Calculated properties

fluorinated beta-Ga2O3(010), 11.6 F/nm², ligand transfer F* + B(NMe2)3 → NMe2* + BF(NMe2)2, which hands NMe2 to a top Ga atom (originally bonded to 3 F and 2 O), 1.37 nm² slab cell by RPBE//r2SCAN+rVV10 (remark: not checked against measurements; the surface is metastable, as it has a lower form) -> relative energy of the most stable bound configuration found, referenced to the separated reactants -0.41 eV, reaction energy from the most stable bound state found to the separated products -0.40 eV
LaF3 (0001) surface, ligand transfer F* + GaCl3 → Cl* + GaFCl2, which hands Cl to a top La atom (originally bonded to 9 F), 1.33 nm² slab cell by rev-vdW-DF2//r2SCAN+rVV10 (remark: not checked against measurements) -> relative energy of the most stable bound configuration found, referenced to the separated reactants -1.48 eV, reaction energy from the most stable bound state found to the separated products 1.72 eV
fivefold site of ScF3(100), ligand transfer F* + SiCl(CH3)3 → Cl* + SiF(CH3)3, which hands Cl to a top Sc atom (originally bonded to 5 F), 1.62 nm² slab cell by r2SCAN+rVV10 (remark: not checked against measurements) -> relative energy of the most stable bound configuration found, referenced to the separated reactants -1.71 eV, reaction energy from the most stable bound state found to the separated products 1.36 eV
SnF4 (001) surface, ligand transfer F* + Ga(CH3)3 → CH3* + GaF(CH3)2, which hands CH3 to a top Sn atom (originally bonded to 6 F), 1.65 nm² slab cell by HSE06-D3(BJ)//r2SCAN+rVV10 (remark: not checked against measurements) -> relative energy of the most stable bound configuration found, referenced to the separated reactants -2.37 eV, reaction energy from the most stable bound state found to the separated products 1.05 eV